DFT-PBEsol gives bcc Cs ((111) plane strained biaxially by -3%) (remark: doubtful) a strain energy per atom of 1.660 meV/atom.